bare amorphous InGaZnO4, surface Zn atom (bonded to 3 O, and to F of the adsorbate; 1.6 Å below the adsorbate-free surface's top heavy atom) beside reacted NF3 (split into NO (with O from the slab, on O), F (on In and Zn) and 2 × F (on Ga)), coverage 0.86 per nm² by r2SCAN+rVV10 (remark: one small patch, and a learned potential made the glass; other products may be lower) => Zn-O bond length (min) 1.89 Å, maximum bond distance r<sub>max</sub>(Zn–O) 2.07 Å, surface–adsorbate Zn–F bond length 2.03 Å
hydroxylated wurtzite ZnO(0001) (5.6 bridging OH/nm²), surface Zn atom (bonded to 5 O; 1.0 Å below the adsorbate-free surface's top heavy atom; one of 2 alike) beside the adsorbed product of the step OH* + aniline → NHPh* + H2O, adsorbed at a surface density of 0.92 × 10¹⁴ per cm² by r2SCAN+rVV10 (remark: the slab has an unscreened polarization field; the product may have lower forms) => Zn-O bond length (min) 2.07 Å, maximum bond distance r<sub>max</sub>(Zn–O) 2.20 Å